Computed values

Formula & Symmetry & System & Theory & Remark & Result \\
\hline
HgZnS$_2$ & P-4m2 & Ni replacing Zn ($\mathrm{Ni_{Zn}}$) & r2SCAN with HSE06 band edges & further charges may be stable & unpaired electron count at charge +1 3; unpaired electron count at charge 0 2 \\
AgTaS$_3$ & Cmcm & antisite Ta on the Ag sublattice ($\mathrm{Ta_{Ag}}$) & r2SCAN with HSE06 band edges & further charges may be stable & unpaired electron count at charge +1 1 \\
rubidium triiodide & Pnma & Rb vacancy ($\mathrm{V_{Rb}}$) & r2SCAN+rVV10 with HSE06 band edges & - & unpaired electron count at charge +1 0.00; unpaired electron count at charge 0 1; unpaired electron count at charge -1 0.00 \\
K$_2$Zn(H$_2$P$_2$O$_7$)$_2$·2H$_2$O & P-1 & N replacing O ($\mathrm{N_{O}}$), Wyck. 2i, x/a = 0.24, y/b = 0.49, z/c = 0.83 & r2SCAN with HSE06 band edges & - & unpaired electron count at charge +2 1; unpaired electron count at charge +1 0.00; unpaired electron count at charge 0 1; unpaired electron count at charge -1 0.00 \\
CuAlSnSe$_4$ & I-4 & Sb replacing Sn ($\mathrm{Sb_{Sn}}$) & r2SCAN+rVV10 with HSE06 band edges & - & unpaired electron count at charge +1 0.00; unpaired electron count at charge 0 1; unpaired electron count at charge -1 0.00 \\
zinc-blende BeS & F-43m & F on S's site & r2SCAN with HSE06 band edges & further charges may be stable & unpaired electron count at charge +1 0.00; unpaired electron count at charge 0 1 \\
Ba$_2$BN$_2$F & Pnma & O replacing F ($\mathrm{O_{F}}$) & r2SCAN with HSE06 band edges & further charges may be stable & unpaired electron count at charge 0 1; unpaired electron count at charge -1 0.00 \\
Cd$_4$TeSe$_3$ & Pmm2 & Cr replacing Cd ($\mathrm{Cr_{Cd}}$), 2h position, fractional coordinates 0.5, 0.26, 0.54 & r2SCAN+rVV10 with HSE06 band edges & - & unpaired electron count at charge +1 3; unpaired electron count at charge 0 4 \\